DFT results

compound, space group, system, functional, result
Pt (platinum), -, "substitutional Ag, 1 out of 27", PBEsol, substitution energy 0.17 eV
vanadium cobalt nickel silicide (V2CoNiSi2), "P-4m2, tetragonal", "Cr-for-vanadium substitution, 1 out of 8", PBE, substitution energy 0.60 eV
rhombohedral antimony triselenide, -, "two-dimensional crystal, N = 2 layers", r2SCAN+D3(BJ), mean distance to the nearest neighbour 2.827 Å; height between the outermost atoms 16.53 Å; mean spacing of the layers 9.683 Å
HfSiO4 (hafnium silicate), "I41/amd, tetragonal", "(110) facet, 9.4 Å thick", HSE06@PBE, calculated smallest direct gap 6.202 eV